compound & symmetry & method & theoretical largest eigenvalue gap in the neighborhood of the Fermi level [eV] & theoretical energy gap between occupied and unoccupied states [eV] & experiment \\
\hline
ordered Ge₀.₆Si₀.₄ & #1 & GFN1-xTB (tight binding) & 0.284 & 0.284 & Ge0.6Si0.4 (alloy, amorphous): optical gap = 1.41 eV (film, hydrogenated alloy) \\